Simulation summary

## amorphous InGaZnO4 of low density (4.75 g/cm³), Ga atom (bonded to 4 O; 3.95 Å from the defect) at interstitial H (charge +1; as a hydroxyl; nearest metals Ga at 2.6 Å, In at 2.8 Å, Ga at 2.9 Å, Zn at 3.0 Å and Zn at 3.4 Å)
DFT (r2SCAN) results
remark: not checked against measurements; a learned potential made the glass; without the cell's charged background, about 0.2 eV higher per unit of positive charge; with the core hole its sign may differ
initial-state contribution to the Ga 1s binding energy shift from the average over Ga atoms in the defect-free film: 0.17 eV
initial-state gallium 1s core-electron binding energy minus that of the same atom without the defect: 0.12 eV

## α-quartz SiO2 [P3221], vanadium (V, which isn't a vacancy) on Si's site, net spin 0 μB at charge +1 and 1 μB at charge 0
DD-r²SCAN results
(0/+1) thermodynamic transition level above the valence band edge: 3.81 eV
(0/+1) thermodynamic transition level below the conduction band edge: 6.77 eV